Calculated properties

[LDA] layered hexagonal (held flat) AlN with Mg on 6.25% of the cation sites and compensating vacancies on 2.08% of the N sites, stress-free, one quasi-random Al45Mg3N47 cell (remark: not checked against measurements): unit-cell edge length a = 3.301 Å, unit-cell edge c = 4.103 Å
[r²SCAN+rVV10] (001) surface of monoclinic ZrO2, hydroxylated with 7.5 bridging OH per nm², reaction O-H* + O-Zr(C5H5)(NMe2)2* → (O)2Zr(C5H5)(NMe2)* + HNMe2 (later ligand exchange; following O-H* + ZrCp(NMe2)3 → O-Zr(C5H5)(NMe2)2* + HNMe2; the grafted Zr is bonded to two O and one OH of the surface), simulation cell of area 1.07 nm²: position of the slab's highest filled level on the vacuum scale prior to the reaction step = -5.28 eV, slab LUMO energy relative to vacuum before the reaction step = -2.23 eV, position of the slab's highest filled level on the vacuum scale following the reaction and release of any volatile product = -5.36 eV, slab ε_LUMO referenced to the vacuum level (after the step, any evolved gas removed) = -2.21 eV
[PBEsol ΔSCF on r²SCAN+rVV10 geometries] Si(110), with one H on each top Si atom, Si atom (in SiH3; bonded to 3 H, and to Si of the surface) of the adsorbed product of the step Si-H* + SiH3(NiPr2) → Si-SiH3* + HNiPr2, coverage 0.80 per nm² (remark: not checked against measurements; the product may have lower forms): Si 2p3/2 core-level shift with respect to gaseous SiH3(NiPr2) (its Si bound to 3 H and N) = -1.65 eV
[HSE06 ΔSCF] amorphous HfO2 on amorphous InGaZnO4, O atom (bonded to 2 Zn at 1.90 Å and 1 In at 2.01 Å; 2.5 Å from the defect's centre; 0.3 Å into the amorphous InGaZnO4 from the interface) at an O vacancy (charge 0; 2.4 Å into the amorphous InGaZnO4 from the interface) in a stack (remark: atoms' shifts narrowly missed their lab check; one small model of the interface; includes a wider rearrangement of the stack; atoms move off their sites): defect-induced shift in the O 1s binding energy of the same atom = 0.24 eV
[CCSD(T)//ωB97X-D3(BJ)] gas-phase oxidative addition of PH3 to Pt(CH3)2 to form PtH(CH3)2(PH2) (remark: the same calculation in ωB97M-V missed its lab check on transition metals' reaction enthalpies; a species has a lower, rearranged form; strong spin-orbit coupling is left out; a species is a high-lying triplet, not what would really form): molar reaction enthalpy ΔrH at T = 298 K = 71.2 kJ mol⁻¹
[transition-state theory on rev-vdW-DF2//r²SCAN+rVV10] clean InN(10-10), reaction C3H8(g) → CH(CH3)2* + H* (dissociative adsorption; CH(CH3)2 goes to the In atom and H to the N atom) at two top atoms that face each other across a trough (bare In and bare N), 1.61 nm² cell (remark: r2SCAN+rVV10 missed its lab check on barriers): log₁₀ of the rate of crossing the barrier from the gas, per free site, in s⁻¹, at p = 1 Torr and T = 400 °C = -1.2, log₁₀ of the rate of crossing the barrier from the gas, per free site, in s⁻¹, at p = 1 Torr and T = 550 °C = -0.7, log₁₀ of the rate of crossing the barrier from the gas, per free site, in s⁻¹, at p = 1 Torr and T = 700 °C = -0.2, log10 k (s⁻¹) for barrier crossing from the adsorbed state, 400 °C = 7.2, log10 k (s⁻¹) for barrier crossing from the adsorbed state, 550 °C = 8.1, log10 k (s⁻¹) for barrier crossing from the adsorbed state, 700 °C = 8.7
[r²SCAN on HSE06 geometries] α-Al2O3, interstitial O complexed with substitutional La on the Al site (O_i–La_Al), charge +1, spin 1/2, about C1 symmetry, nucleus: O with 3 Al at 1.84 to 1.95 Å and 1 La at 2.52 Å, 3.34 Å from the atom with the most spin: ¹⁷O CQ = 2.26 MHz, net spin within the atom's Voronoi cell = 0.071 electrons
[HSE06 on r²SCAN+rVV10 geometries] HfO2 (polar orthorhombic, No. 29) doped with Y and Nb on 6.25% and 6.25% of the cation sites respectively, in-plane lattice fixed to the polar phase's (001) plane at -2% biaxial strain, most stable orientation of this phase, one Hf28Y2Nb2O64 special quasirandom structure (remark: not checked against measurements): calculated band gap Eg (counting any defect levels) = 4.67 eV
[RPBE//rev-vdW-DF2] Nb(CH2)(CH3)2Cl2–H bond-breaking step Nb(CH3)3Cl2* → Nb(CH2)(CH3)2Cl2* + H* on Si-terminated NbSi2(10-12) with 6.5 CH3 nm⁻² preadsorbed, A = 1.53 nm² (remark: the barrier may be far too high, as the path may not begin at the reactant's lowest pose; the saddle has no imaginary mode on a rigid slab; the surface itself rearranges; the layer rearranges into a higher form than its reference, and a lower one may exist; may include a further rebuilding of the surface): transition-state energy relative to the gas-phase reactant = 3.50 eV
[r²SCAN+rVV10//rev-vdW-DF2] reaction Ru(Me-amd)2(CO)2* → Ru(Me-amd)(CO)2* + Me-amd* on Ru(10-15) precovered with 5.9 Al per nm², 1.69 nm² cell, Me-amd: N,N'-dimethylacetamidinate (remark: the same calculation in rev-vdW-DF2 missed its lab check on clean surfaces' barriers; DFT didn't follow the whole path; it binds differently on the clean surface): change in apparent activation energy relative to the clean surface, both measured from the gas phase = 1.67 eV
[r²SCAN+rVV10] bare Si0.25Ge0.75(001)-2×1, band of the bend of SiH bonded to two Ge and Si (2 modes per cell) at the reacting site after the step AsH3(g) → AsH2* + H* (at the two atoms of one dimer (bare Si and bare Si)), simulation cell of 2.5 nm² (remark: not checked against measurements; the product may have lower forms): infrared intensity I⊥ (per cell, field perpendicular to the surface plane) = 0.2 km/mol
[r²SCAN] AlN (aluminum nitride), substitutional W on the Al site (W_Al), spin magnetic moments of 1 and 2 μB in charge states +2 and +1, respectively (remark: such values missed their lab check): E_rel (q = +2, from the q = +1 geometry) = 0.74 eV, Huang–Rhys S of the final charge state +2 after a vertical transition at the geometry of charge state +1 = 13, effective vibrational quantum ħΩ at charge +2 along the generalized coordinate Q between charge states +2 and +1 = 49 meV, E_rel (q = +1, from the q = +2 geometry) = 0.75 eV, Huang–Rhys S of the final charge state +1 after a vertical transition at the geometry of charge state +2 = 13, effective vibrational quantum ħΩ at charge +1 along the generalized coordinate Q between charge states +2 and +1 = 48 meV
[r²SCAN+rVV10] perovskite BaTiO3 with 1 Bi for Ba and 1 Li for Ba in 8 formula units, lowest arrangement found, stress-free, space group P4mm (remark: not checked against measurements): effective coordination number of Li = 4, maximum Li displacement from the ideal position = 1.43 Å, average bond length at the Bi sites = 2.314 Å, minimum first-shell bond length R_min of Bi = 2.275 Å, effective coordination number of Bi = 4.7, maximum Bi displacement from the ideal position = 0.75 Å
[harmonic transition-state theory on r²SCAN+rVV10//rev-vdW-DF2] surface reaction cod* → cyclo[CCH2CH2CHCHCH2CH2CH]* + H* on the (100) facet of Ir, cod: 1,5-cyclooctadiene (remark: the same calculation in rev-vdW-DF2 missed its lab check on barriers): log10 kf(200 °C) in s⁻¹ = 9.4, log10 kf(300 °C) in s⁻¹ = 10.1, log10 kf(400 °C) in s⁻¹ = 10.6, log₁₀(k_−1/s⁻¹), reverse step, per site with θ = 1 for each reacting adsorbate, T = 300 °C = 5.0, log10 of the reaction probability per incident gas molecule at 300 °C = 0.0
[ωB97M-V/C-PCM//B3LYP-D4] aqueous HF etching step breaking the Si-O bond of SiH(CH3)2-OSiH3 (silylated oxide or low-k film cluster model), with 3 extra explicit water molecules and 1 M etchant, via an associative route (remark: this method missed its lab check): ΔG‡(25 °C, largest rise from reactants or any earlier minimum) = 97.1 kJ mol⁻¹, log10(k_Eyring/s⁻¹) per bond at 25 °C with 1 mol/L etchant = -4.2
[r²SCAN] β polymorph of Ga2O3 (C2/m) with 6.3×10²⁰ sulfur atoms per cm³ in place of 1.11% of its oxygen atoms, periodic neutral dopants, site beside 3 Ga (1 of them tetrahedral), r2SCAN lattice of the undoped material, SOC not included (remark: not checked against measurements): calculated band centre of the S p gap band above the VBM = 0.34 eV, calculated S p in-gap band minimum above the valence-band edge = 0.20 eV, calculated maximum energy of the S p level in the gap above the VBM = 0.46 eV, occupation of the in-gap S p state = 100 %, share on S of the S p level in the gap = 31 %
[r²SCAN] amorphous InGaO_x (In/Ga = 1/2), In atom (bonded to 6 O; to 5 O without the defect; 2.45 Å from the defect) at interstitial H (charge +1; as a hydroxyl; nearest metals Ga at 2.3 Å, Ga at 2.4 Å, In at 2.5 Å, Ga at 3.0 Å and In at 3.0 Å) (remark: such values missed their lab check, which had only other elements; a learned potential made the glass): quadrupole coupling constant C_Q of ¹¹⁵In = -207 MHz, asymmetry parameter η of the electric field gradient tensor = 0.71
[r²SCAN with HSE06 band edges] monoclinic ordered Ga0.125Al0.875N (Cm), substitutional Pt on the Ga site (Pt_Ga), chemically ordered alloy (remark: spin-orbit coupling matters here, and is left out; less sure for a partly filled d or f shell; an unsure finite-size correction; the host's gap may be too narrow): (2-/3-) defect level above the top of the valence band = 4.32 eV, (2-/3-) defect level below the bottom of the conduction band = 0.91 eV
[B3LYP-D4/C-PCM] the aqueous cleavage of the Si-Ge bond of Si(OH)-Ge at a corner of a ten-atom cage cut from silicon and capped with H, as on a (111) face, with Si elsewhere (a cluster model of SiGe) by water, 3 further explicit waters, in pure water, direct path with no adduct (remark: this method missed its lab check; ωB97M-V's barriers for Ge and SiGe are far above those from measured etch rates): Gibbs free energy at 25 °C of the upper point relative to the lower point (points taken from the ωB97M-V barrier) = 82.4 kJ mol⁻¹
[G0W0@ωB97X-D3(BJ)//ωB97X-D3(BJ)] gaseous CoI, name: cobalt monoiodide (remark: not checked against measurements): electron binding energy of occupied level 7, numbered downward from the highest with degenerate levels taken together = 10.4 eV, electron binding energy of occupied level 8, numbered downward from the highest with degenerate levels taken together = 11.1 eV, electron binding energy of occupied level 9, numbered downward from the highest with degenerate levels taken together = 11.4 eV, electron binding energy of occupied level 10, numbered downward from the highest with degenerate levels taken together = 20.0 eV
[harmonic transition-state theory on rev-vdW-DF2] reaction Si2H6* → SiH3SiH2* + H* on Ni/Si-terminated NiSi(111) with 1.9 dmap (1-dimethylamino-2-propoxide) per nm² preadsorbed, 1.54 nm² cell, dmap: 1-dimethylamino-2-propoxide (remark: this method missed its lab check on clean surfaces' barriers; the layer rearranges into a lower form than its reference; the layer has a lower arrangement that the search missed; the surface itself rearranges): log₁₀(k_−1/s⁻¹), reverse step, per site with θ = 1 for each reacting adsorbate, T = 300 °C = 3.0
[r²SCAN] cubic Sc2O3 (Ia-3), substitutional N on the O site (N_O), charge +2, C1 symmetry, atom: the defect's N, with 1 O and 3 Sc as neighbours: on-site force constant along the stiffest axis (all other atoms fixed) = 32.1 eV/Å², on-site force constant along the intermediate principal axis (all other atoms fixed) = 12.6 eV/Å², on-site force constant along the softest direction (all other atoms fixed) = 2.78 eV/Å²
[RPBE//rev-vdW-DF2] the reaction Rh(acac)(cod)* → Rh(acac)* + cod* on Rh(111) precovered with 5.7 CO per nm², 1.57 nm² cell, acac: acetylacetonate, cod: 1,5-cyclooctadiene (remark: only an estimate, as no saddle converged): transition-state energy relative to the gas-phase reactant = 3.85 eV
[HSE06 on r²SCAN geometries] amorphous 2:3:1 indium-gallium-zinc oxide, O atom (bonded to 2 In and 1 Ga; 3.56 Å from the defect) at interstitial H (charge -1; as H on metal; nearest metals Zn at 1.7 Å, Ga at 2.0 Å, In at 2.2 Å, In at 2.3 Å and Zn at 2.9 Å) (remark: such values missed their lab check; a learned potential made the glass; usually not the lowest form at this charge): nuclear quadrupole coupling constant C_Q of ¹⁷O = 3.83 MHz